Calculated properties

AlGa₅Se₆, isolated sheet, +1.5% biaxial strain in its plane by HSE06@PBE → calculated smallest direct gap 2.458 eV